DFT-PBEsol run on Ca₃Cu₂O₅ (space group Immm, orthorhombic) finished: density of states within about 0.2 eV of the Fermi level = 0.230 states/eV per atom
DFT-r2SCAN run on In4Ge3 (space group R-3m) finished: density of states within about 0.2 eV of the Fermi level = 0.442 states/eV per atom
DFT-r2SCAN run on CaEuFe4Si4 (space group Cmmm), -3% biaxial strain in the (010) plane finished: density of states within about 0.2 eV of the Fermi level = 0.554 states/eV per atom, spin polarisation near the Fermi level = 62.95 %, largest spin moment on one atom = 6.674 μB
revTPSS run on Sr₂RhCdN (space group P4/mmm, tetragonal) finished: density of states within about 0.2 eV of the Fermi level = 0.404 states/eV per atom
SCAN+rVV10 run on Ag7Tl (space group Fm-3m) (remark: doubtful: the k-mesh, or the interpolation on it, may be too coarse) finished: density of states within about 0.2 eV of the Fermi level = 0.205 states/eV per atom
DFT (LDA) run on AsSb₂Se₄ (space group R3̄m, rhombohedral) finished: density of states within about 0.2 eV of the Fermi level = 0.404 states/eV per atom
HSE03 run on LaZnAl₂Ga (space group I4mm, tetragonal) finished: density of states within about 0.2 eV of the Fermi level = 0.200 states/eV per atom
r2SCAN+SOC run on NpIr2Si2 (space group P4/nmm), +0.75% uniaxial strain along [001] (remark: not the ground state) finished: density of states within about 0.2 eV of the Fermi level = 0.618 states/eV per atom, largest spin moment on one atom = 3.321 μB, largest orbital moment on one atom, in size = 2.298 μB